Within r²SCAN + T-matrix and Boltzmann transport, F on C's site in 3C-SiC (space group F-43m) (charge +1, F relaxed off the site, no free-carrier scattering, 1e20 defects/cm³) (remark: this method missed its lab check on dopants that give free carriers; the defect's scattering is probably a little low; may not be converged in the phonon mesh; its structure depends on the supercell's size) is found to have a lattice thermal conductivity at 300 K (with only the defect's force-constant change) of 214 W/(m K).